Q: What does SCAN give for neutral V<sub>Zn</sub> (site 3 of 3) in Zn<sub>3</sub>HgSe<sub>2</sub>Te<sub>2</sub> (#25) (32-atom cell, from the pure elements) (remark: doubtful: it includes the strain energy of another functional's geometry)?
A: The E<sub>f</sub> is 2.53 eV.

Task: estimate the PBE result for a neutral W vacancy in WMoC (I-4m2) (30-atom cell, from the pure elements).
Answer: E<sub>f</sub> 3.14 eV

Task: estimate the MACE-MPA-0 (machine-learned potential) result for a neutral Ca vacancy in CaAg (Cmcm) (24-atom cell, Ca-rich).
Answer: E<sub>f</sub> 1.87 eV

Task: estimate the r2SCAN result for neutral P<sub>Al</sub> in wurtzite aluminium phosphide (36-atom cell, P-rich).
Answer: E<sub>f</sub> 1.93 eV

Task: estimate the PET-OMAD-S (machine-learned potential) result for neutral Li<sub>i</sub> in Cd<sub>2</sub>STe (#156) (under -0.75% of biaxial strain in the (0001) plane (on the ordered crystal's own axes), 36-atom cell, from the pure elements).
Answer: E<sub>f</sub> -0.81 eV

Task: estimate the SevenNet-l3i5 (machine-learned potential) result for neutral V<sub>N</sub> (next to 4 In and 2 Sc) in In<sub>2</sub>Sc<sub>3</sub>N<sub>5</sub> (#12) (30-atom cell, from the pure elements).
Answer: E<sub>f</sub> 1.45 eV

Q: What does PBEsol give for neutral V<sub>Sc</sub> in InScO<sub>3</sub> (#155) (40-atom cell, from the pure elements)?
A: The E<sub>f</sub> is 13.76 eV.

Q: What does rSCAN give for neutral V<sub>Be</sub> in Be<sub>2</sub>CsBO<sub>3</sub>F<sub>2</sub> (#155) (36-atom cell, from the pure elements) (remark: doubtful: it includes the strain energy of another functional's geometry)?
A: The E<sub>f</sub> is 10.96 eV.